Sc3FeRu2Si3 (space group Amm2) by DFT (PBEsol) -> ΔEf -0.9 eV atom⁻¹
AgTaS3 (space group Cmcm) by MS-PBEl (remark: doubtful: it includes the strain energy of another functional's geometry) -> ΔEf -0.6 eV atom⁻¹
Sr3InAlSi2 (space group Imm2) by HSE06 hybrid DFT (remark: doubtful: it includes the strain energy of another functional's geometry) -> ΔEf -0.4 eV atom⁻¹
CaV2O5 (space group Cmcm) by HSE06 hybrid DFT -> ΔEf -2.8 eV atom⁻¹